First-principles data

Ta$_2$N (P$\bar{3}$m1, #164), unsupported (0001) film with a thickness of 2.45 nm, made, 15 atomic layers, both faces Ta-terminated and cut 1.26 Å above the next N layer | r2SCAN | relaxed interlayer distance between layers 1 and 2 from the top 1.238 Å | relaxed interlayer distance between layers 2 and 3 from the top 1.234 Å | relaxed interlayer distance between layers 3 and 4 from the top 2.364 Å